Calculated properties

When the reaction P-O + CH3OH → P-OCH3 + H-O of one molecule with one P-O bond in Si₃₂P₄O₇₄ supercell representing PSG with Si/P = 8 (initial state with the molecule next to one representative site: d(P–O) = 1.58 Å, ∠P–O–P = 132°, attacked P neighbors 4 O, leaving O neighbors 2 P) is calculated with r2SCAN+rVV10 (remark: the glass is a bond-switching model), the partial charge of the attacked phosphorus from Bader analysis is 3.77 e, the net Bader charge on the departing O is -1.55 e, the Bader charge on the O atom of the molecule is -1.23 e and the Bader charge on the transferred H atom is 0.66 e.